Computed values

When Nb$_3$Hf$_5$ [Pm] is calculated with LDA, the DOS within ~0.2 eV of E$_F$ is 1.152 states/eV per atom.

When MoVSe$_5$ [I4mm] is calculated with revPBE, the DOS within ~0.2 eV of E$_F$ is 0.711 states/eV per atom.

We ran GGA-PBE on Ga$_4$Mo [Immm] and found that its DOS within ~0.2 eV of E$_F$ is 0.318 states/eV per atom.

We ran GGA-PBEsol on ordered Hf$_{0.5}$Ti$_{0.5}$N [C2/m] (+4.5% biaxial strain in the (100) plane, other dimensions held) and found that its DOS within ~0.2 eV of E$_F$ is 0.429 states/eV per atom, its strain energy per atom is 76.67 meV per atom and its average in-plane normal stress (+ tensile, − compressive) is 24.10 GPa.

When Pd$_5$La [P6/mmm] is calculated with rev-vdW-DF2, the DOS within ~0.2 eV of E$_F$ is 0.820 states/eV per atom.

We ran GGA-PBE on NiPtIr$_2$Si$_4$ [Pm] (+1.2% uniaxial strain along [100]) and found that its DOS within ~0.2 eV of E$_F$ is 0.265 states/eV per atom, its strain energy per atom is 1.774 meV per atom and its uniaxial stress (+ tensile, − compressive) is 3.284 GPa.

When VMoN$_2$ [Pmm2] is calculated with LDA, the DOS within ~0.2 eV of E$_F$ is 0.474 states/eV per atom and the Fermi-surface average of v$_F$ is 3.775 10⁵ m/s.

We ran GGA-PBEsol on Ag2CuSn [C2/m] (at 0.5 GPa) and found that its DOS within ~0.2 eV of E$_F$ is 0.265 states/eV per atom and its Fermi-surface average of v$_F$ is 9.753 10⁵ m/s.

We ran GGA-PBE on Ga$_4$Sb$_3$Bi [P$\bar{4}$3m] (+2.4% biaxial strain in the (001) plane, other dimensions held) and found that its DOS within ~0.2 eV of E$_F$ is 0.037 states/eV per atom, its strain energy per atom is 9.578 meV per atom and its average in-plane normal stress (+ tensile, − compressive) is 2.069 GPa.

We ran rev-vdW-DF2 on As$_2$IrCoO$_6$ [P4mm] and found that its DOS within ~0.2 eV of E$_F$ is 0.509 states/eV per atom, its spin polarization near the Fermi level is -9.79 % and its maximum atom-resolved spin moment is 1.145 μB.

When L12 Ni$_3$Au is calculated with GGA-PBE (remark: doubtful), the DOS within ~0.2 eV of E$_F$ is 1.687 states/eV per atom.

When RuRh [Cmmm] is calculated with GGA-PBEsol, the DOS within ~0.2 eV of E$_F$ is 1.708 states/eV per atom and the Fermi-surface average of v$_F$ is 3.958 10⁵ m/s.